Computed values

PBEsol+SOC predicts that tetragonal Fe2Co (I4/mmm) (at 12 GPa) has a net magnetization of 2.30 μB per atom. DFT-PBEsol gives cubic CrAg3Te4 (P-43m) a net magnetization of 0.14 μB per atom. DFT-PBEsol gives cubic In2MnZnF6 (Fm-3m) (+2% biaxial strain in the (110) plane) a net magnetization of 0.50 μB per atom. DFT-r2SCAN gives rhombohedral Cr3Co4Zn (R-3m) a net magnetization of 1.02 μB per atom. DFT (LDA) gives NbFeNiGa (I-4m2) a net magnetization of 0.25 μB per atom. BEEF-vdW gives monoclinic Ba2V3O9 (P21) (+1% biaxial strain in the (001) plane) a net magnetization of 0.07 μB per atom. DFT-PBEsol gives Cu3In2FeS6 (C2) (remark: not the ground state) a net magnetization of 0.35 μB per atom. PBEsol+SOC gives AgCuAsO4 (I-4) (+4.5% shear strain between [100] and [001]) a net magnetization of 0.14 μB per atom.